| crystal | system | functional | surface energy σ [J/m²] |
|---|---|---|---|
| epsilon-bismuth trioxide | (001)-oriented surface, 11.2 Å thick | DFT (PBEsol) | 0.96 |